{"formula": "Sn₇Si₃", "sg": "R3m", "xc": "HSE", "heat of formation [eV atom⁻¹]": 0.12}
{"formula": "In₂Ga₂PSb₃", "sg": "P3m1", "xc": "PET-MAD-S 1.6 (machine-learned potential)", "heat of formation [eV atom⁻¹]": -0.24}
{"formula": "K₂CdGeTe₄", "sg": "I4̄", "xc": "rMS-RPBEl", "heat of formation [eV atom⁻¹]": -0.62}
{"formula": "Mg5CdHfO8", "sg": "Immm", "xc": "GGA-PBEsol", "heat of formation [eV atom⁻¹]": -2.57}
{"formula": "BaZrN2", "sg": "P4/nmm", "xc": "GAM", "heat of formation [eV atom⁻¹]": -0.80}
{"formula": "TaTi4C5", "sg": "I4/m", "xc": "r²SCAN", "heat of formation [eV atom⁻¹]": -1.04}
{"formula": "Sb₄Te₄SeS₃", "sg": "P1", "xc": "PET-OMAD-S+D3(BJ) (machine-learned potential)", "heat of formation [eV atom⁻¹]": -0.18}
{"formula": "SrBa2PbTeSe3", "sg": "Pm", "xc": "LDA", "heat of formation [eV atom⁻¹]": -1.61}
{"formula": "MgRuAl", "sg": "Pmmm", "xc": "LDA", "heat of formation [eV atom⁻¹]": -0.22}
{"formula": "MgSc₃Cu₂", "sg": "P4/mmm", "xc": "GGA-PBEsol", "heat of formation [eV atom⁻¹]": -0.19}
{"formula": "MnPd₂Pt", "sg": "P4/mmm", "xc": "r²SCAN", "heat of formation [eV atom⁻¹]": -0.43}
{"formula": "BaPt₂In", "sg": "R3̄m", "xc": "optB88-vdW", "heat of formation [eV atom⁻¹]": -0.73}
{"formula": "Ba₂Sr₂Bi₂O", "sg": "I4/mmm", "xc": "r2SCAN+rVV10", "heat of formation [eV atom⁻¹]": -1.64}
{"formula": "Ta₄As₃P₅", "sg": "P1", "xc": "PET-OMAD-S (machine-learned potential)", "heat of formation [eV atom⁻¹]": -0.67}
{"formula": "LaAgCuIn₃", "sg": "P6̄m2", "xc": "r²SCAN", "heat of formation [eV atom⁻¹]": -0.33}
{"formula": "Sc6Bi3TeSe2", "sg": "C2/m", "xc": "HSE", "heat of formation [eV atom⁻¹]": -1.20}